pristine Co(0001), surface Co atom (bonded to 9 Co, and to Mo of the adsorbate; 0.1 Å below the adsorbate-free surface's top heavy atom) beside the adsorbed product of the step MoO2Cl2 → MoOCl2* + O*, 1.19 nm⁻² coverage / r²SCAN on r²SCAN+rVV10 geometries (remark: the product may have lower forms) / Co Bader charge (ground state) -0.27 e / final-state partial charge on Co from Bader analysis, including the charge of the core hole -0.32 e / spin magnetic moment localised on the cobalt site in the ground state (GS) 1.32 μB / site-resolved Co spin moment after core-hole creation 0.24 μB
adsorbate-free CoSi2(111) cut to expose an intact Si-Co-Si sandwich layer, surface Co atom (bonded to H and 7 Si; 0.6 Å below the adsorbate-free surface's top heavy atom) beside reacted SiH2(NHtBu)2 (split into C8H21N2Si (on Co and Si) and H (on Co and Si)), 0.91 nm⁻² coverage / r²SCAN on r²SCAN+rVV10 geometries (remark: other products may be lower) / Co Bader charge (ground state) -0.96 e / final-state partial charge on Co from Bader analysis, including the charge of the core hole -0.69 e